Calculated properties

Compound; Case; Theory; Remark; Result
wurtzite GaN alloyed with In at 33.3% of the cation sites; (0001) film at -1% biaxial strain, one quasi-random Ga32In16N48 cell, single domain; LDA; not checked against measurements; "stiffness matrix element C11 319 GPa; stiffness matrix element C12 142 GPa; stiffness matrix element C13 106 GPa; stiffness matrix element C33 355 GPa; stiffness matrix element C44 74 GPa"
wurtzite AlN with Zn on 4.17% of the cation sites and Hf on 4.17% of the cation sites; stress-free, one quasi-random Al44Zn2Hf2N48 cell, single domain; LDA; not checked against measurements; "stiffness matrix element C11 374 GPa; stiffness matrix element C12 146 GPa; stiffness matrix element C13 119 GPa; stiffness matrix element C33 340 GPa; stiffness matrix element C44 108 GPa"
ZrO2:(Gd,Nb) in the polar Pca2₁ phase, on 6.25% and 6.25% of cation sites respectively; stress-free, one quasi-random Zr28Gd2Nb2O64 cell, single domain, axis 1 the long one and 3 along the polarization as counted from fluorite; LDA; not checked against measurements; "stiffness matrix element C11 387 GPa; stiffness matrix element C22 384 GPa; stiffness matrix element C33 360 GPa; stiffness matrix element C23 131 GPa; stiffness matrix element C13 126 GPa; stiffness matrix element C12 161 GPa"
hexagonal wurtzite ZnO with 8.33% anion-site Se doping; stress-free, Zn48O44Se4 cell, single domain; PBEsol; not checked against measurements; "stiffness matrix element C11 184 GPa; stiffness matrix element C12 110 GPa; stiffness matrix element C13 100 GPa; stiffness matrix element C33 208 GPa; stiffness matrix element C44 34 GPa"
wurtzite AlN doped with Y (16.7% of all cation sites), with the dopants restricted to alternating c-planes; stress-free, Al40Y8N48 cell, single domain; LDA; not checked against measurements; "stiffness matrix element C11 309 GPa; stiffness matrix element C12 138 GPa; stiffness matrix element C13 123 GPa; stiffness matrix element C33 289 GPa; stiffness matrix element C44 85 GPa"
polar Pca2₁ HfO2 containing Ba on 3.12% of cation sites together with compensating O-site vacancies on 1.56% of O sites; (001) film at +3% biaxial strain, one quasi-random Hf31BaO63 cell, single domain, axis 1 the long one and 3 along the polarization as counted from fluorite; r2SCAN+rVV10; not checked against measurements; "stiffness matrix element C11 31 GPa; stiffness matrix element C22 305 GPa; stiffness matrix element C33 302 GPa; stiffness matrix element C23 70 GPa; stiffness matrix element C13 -18 GPa; stiffness matrix element C12 -29 GPa"
wurtzite AlN with Zn on 25% of the cation sites and W on 8.33% of the cation sites; stress-free, one quasi-random Al32Zn12W4N48 cell, single domain; r2SCAN+rVV10; "not checked against measurements; the gap is narrow, which makes responses unsure"; "stiffness matrix element C11 311 GPa; stiffness matrix element C12 124 GPa; stiffness matrix element C13 104 GPa; stiffness matrix element C33 307 GPa; stiffness matrix element C44 87 GPa"
wz-GaN:Zn,Ti with 25% Zn and 25% Ti as percentages of all cation sites; stress-free, one quasi-random Ga24Zn12Ti12N48 cell, single domain; r2SCAN+rVV10; not checked against measurements; "stiffness matrix element C11 294 GPa; stiffness matrix element C12 138 GPa; stiffness matrix element C13 120 GPa; stiffness matrix element C33 291 GPa; stiffness matrix element C44 73 GPa"
polar Pca2₁ HfO2 containing Gd on 6.25% of cation sites together with compensating O-site vacancies on 1.56% of O sites; (111) film at 0% biaxial strain, one quasi-random Hf30Gd2O63 cell, single domain, axis 1 the long one and 3 along the polarization as counted from fluorite; PBEsol; not checked against measurements; "stiffness matrix element C11 367 GPa; stiffness matrix element C22 377 GPa; stiffness matrix element C33 373 GPa; stiffness matrix element C23 126 GPa; stiffness matrix element C13 116 GPa; stiffness matrix element C12 147 GPa"
polar orthorhombic (Pca21) HfO2 with Sc on 6.25% of the cation sites and compensating vacancies on 1.56% of the O sites; (111) film at -1% biaxial strain, one quasi-random Hf30Sc2O63 cell, single domain, axis 1 the long one and 3 along the polarization as counted from fluorite; r2SCAN+rVV10; not checked against measurements; "stiffness matrix element C11 422 GPa; stiffness matrix element C22 413 GPa; stiffness matrix element C33 411 GPa; stiffness matrix element C23 140 GPa; stiffness matrix element C13 132 GPa; stiffness matrix element C12 171 GPa"
ZrO2:Ti (Pca2₁, Ti on 9.38% of cation sites); stress-free, one quasi-random Zr29Ti3O64 cell, single domain, axis 1 the long one and 3 along the polarization as counted from fluorite; r²SCAN; not checked against measurements; "stiffness matrix element C11 267 GPa; stiffness matrix element C22 370 GPa; stiffness matrix element C33 369 GPa; stiffness matrix element C23 117 GPa; stiffness matrix element C13 70 GPa; stiffness matrix element C12 98 GPa"
polar Pca2₁ ZrO2 containing Gd on 6.25% of cation sites together with compensating O-site vacancies on 1.56% of O sites; stress-free, one quasi-random Zr30Gd2O63 cell, single domain, axis 1 the long one and 3 along the polarization as counted from fluorite; r2SCAN+rVV10; not checked against measurements; "stiffness matrix element C11 354 GPa; stiffness matrix element C22 378 GPa; stiffness matrix element C33 381 GPa; stiffness matrix element C23 132 GPa; stiffness matrix element C13 117 GPa; stiffness matrix element C12 147 GPa"
o-HfO2:Zr (Pca2₁, 75% of cations) with the dopants filling successive neighbouring cation planes stacked along [100]; stress-free, Zr24Hf8O64 cell, single domain, axis 1 the long one and 3 along the polarization as counted from fluorite; HSE06; not checked against measurements; "stiffness matrix element C11 363 GPa; stiffness matrix element C22 410 GPa; stiffness matrix element C33 402 GPa; stiffness matrix element C23 132 GPa; stiffness matrix element C13 103 GPa; stiffness matrix element C12 139 GPa"
polar orthorhombic (Pca21) HfO2 with uncompensated vacancies on 3.12% of the O sites; (001) film at +2% biaxial strain, Hf32O62 cell, single domain, axis 1 the long one and 3 along the polarization as counted from fluorite; PBEsol; not checked against measurements; "stiffness matrix element C11 288 GPa; stiffness matrix element C22 359 GPa; stiffness matrix element C33 321 GPa; stiffness matrix element C23 105 GPa; stiffness matrix element C13 80 GPa; stiffness matrix element C12 94 GPa"
wz-AlN:Ca,Ge with 8.33% Ca and 8.33% Ge as percentages of all cation sites; stress-free, one quasi-random Al40Ca4Ge4N48 cell, single domain; LDA; not checked against measurements; "stiffness matrix element C11 342 GPa; stiffness matrix element C12 134 GPa; stiffness matrix element C13 114 GPa; stiffness matrix element C33 321 GPa; stiffness matrix element C44 97 GPa"
polar orthorhombic (Pca21) HfO2 with Ca on 3.12% of the cation sites and compensating vacancies on 1.56% of the O sites; (001) film at 0% biaxial strain, one quasi-random Hf31CaO63 cell, single domain, axis 1 the long one and 3 along the polarization as counted from fluorite; LDA; not checked against measurements; "stiffness matrix element C11 412 GPa; stiffness matrix element C22 401 GPa; stiffness matrix element C33 395 GPa; stiffness matrix element C23 137 GPa; stiffness matrix element C13 135 GPa; stiffness matrix element C12 168 GPa"
wurtzite Al0.75Sc0.25N with Si on 4.17% of the cation sites and C on 4.17% of the anion sites; stress-free, one quasi-random Al34Sc12Si2C2N46 cell, single domain; HSE06; not checked against measurements; "stiffness matrix element C11 335 GPa; stiffness matrix element C12 150 GPa; stiffness matrix element C13 129 GPa; stiffness matrix element C33 239 GPa; stiffness matrix element C44 110 GPa"
ZrO2:Ce (Pca2₁, Ce on 6.25% of cation sites); (001) film at +2% biaxial strain, one quasi-random Zr30Ce2O64 cell, single domain, axis 1 the long one and 3 along the polarization as counted from fluorite; PBEsol; not checked against measurements; "stiffness matrix element C11 242 GPa; stiffness matrix element C22 343 GPa; stiffness matrix element C33 326 GPa; stiffness matrix element C23 109 GPa; stiffness matrix element C13 75 GPa; stiffness matrix element C12 79 GPa"
wurtzite ZnO alloyed with Be at 33.3% of the cation sites; stress-free, one quasi-random Zn32Be16O48 cell, single domain; LDA; not checked against measurements; "stiffness matrix element C11 262 GPa; stiffness matrix element C12 137 GPa; stiffness matrix element C13 123 GPa; stiffness matrix element C33 284 GPa; stiffness matrix element C44 57 GPa"
ZrO2:(Lu,Ta) in the polar Pca2₁ phase, on 3.12% and 3.12% of cation sites respectively; stress-free, one quasi-random Zr30LuTaO64 cell, single domain, axis 1 the long one and 3 along the polarization as counted from fluorite; LDA; not checked against measurements; "stiffness matrix element C11 400 GPa; stiffness matrix element C22 392 GPa; stiffness matrix element C33 371 GPa; stiffness matrix element C23 133 GPa; stiffness matrix element C13 128 GPa; stiffness matrix element C12 165 GPa"
polar Pca2₁ Hf0.5Zr0.5O2 containing Ca on 6.25% of cation sites together with compensating O-site vacancies on 3.12% of O sites; (001) film at -2% biaxial strain, one quasi-random Hf15Zr15Ca2O62 cell, single domain, axis 1 the long one and 3 along the polarization as counted from fluorite; r2SCAN+rVV10; not checked against measurements; "stiffness matrix element C11 402 GPa; stiffness matrix element C22 374 GPa; stiffness matrix element C33 407 GPa; stiffness matrix element C23 146 GPa; stiffness matrix element C13 142 GPa; stiffness matrix element C12 196 GPa"
wz-GaN:Zn,Sn with 12.5% Zn and 12.5% Sn as percentages of all cation sites; stress-free, one quasi-random Ga36Zn6Sn6N48 cell, single domain; r²SCAN; not checked against measurements; "stiffness matrix element C11 324 GPa; stiffness matrix element C12 126 GPa; stiffness matrix element C13 94 GPa; stiffness matrix element C33 346 GPa; stiffness matrix element C44 85 GPa"
wurtzite GaN alloyed with B at 16.7% of the cation sites; (0001) film at -3% biaxial strain, one quasi-random Ga40B8N48 cell, single domain; r²SCAN; not checked against measurements; "stiffness matrix element C11 468 GPa; stiffness matrix element C12 190 GPa; stiffness matrix element C13 112 GPa; stiffness matrix element C33 459 GPa; stiffness matrix element C44 104 GPa"
polar orthorhombic (Pca21) HfO2 with Ti on 6.25% of the cation sites; (111) film at 0% biaxial strain, one quasi-random Hf30Ti2O64 cell, single domain, axis 1 the long one and 3 along the polarization as counted from fluorite; r²SCAN; not checked against measurements; "stiffness matrix element C11 330 GPa; stiffness matrix element C22 401 GPa; stiffness matrix element C33 397 GPa; stiffness matrix element C23 121 GPa; stiffness matrix element C13 84 GPa; stiffness matrix element C12 118 GPa"